Calculated properties

Compound & Space group & Case & Theory & Volume [Å3/atom] \\
\hline
Ba$_5$Al$_6$ & P$\bar{6}$m2, No. 187 & - & PET-OMat-S (machine-learned potential) & 32.7 \\
RuPd$_3$Co$_2$ & P3m1, No. 156 & - & DFT-PBEsol & 13.1 \\
Sn$_2$Si$_5$C & I$\bar{4}$, No. 82 & +1.2% (001) biaxial strain & vdW-DF-cx & 20.5 \\
LaRuIrAsP & Imm2, No. 44 & - & r²SCAN+SOC & 18.7 \\
MgMnAu$_2$ & Fm$\bar{3}$m, No. 225 & - & WC & 16.5 \\
HfTaCoSi$_2$ & I$\bar{4}$m2, No. 119 & - & SevenNet-0 (machine-learned potential) & 15.4 \\
MoRh$_2$Pt & Pmm2, No. 25 & - & DFT (LDA) & 14.0 \\
VWTa$_2$C$_4$ & R$\bar{3}$m, No. 166 & - & OFR2 & 10.4 \\
YAl$_2$BN$_4$ & P2/m, No. 10 & - & MS0 & 9.6 \\
RuFeP2 & P21/m & - & PET-OMat-S (machine-learned potential) & 12.5 \\
Nb$_4$PbGaC$_2$ & P$\bar{6}$m2, No. 187 & - & DFT (LDA) & 15.0 \\
Ta2NbW2Al4 & C2/m & - & PET-OMAD-S (machine-learned potential) & 16.1 \\
Pt$_2$Al$_3$ & P$\bar{3}$m1, No. 164 & uniaxial [0001] strain of -1.2% & DFT-HSE06 & 15.8 \\
BaBi2Al2O7 & R32 & -1% uniaxial strain along [0001] & DFT-PBEsol & 17.5 \\
W$_3$Mo$_4$ & Fmm2, No. 42 & uniaxial [001] strain of +1.6% & DFT-r2SCAN & 15.9 \\
Sc$_5$PdGa$_4$ & P4/mmm, No. 123 & - & DFT-HSE06 & 18.7 \\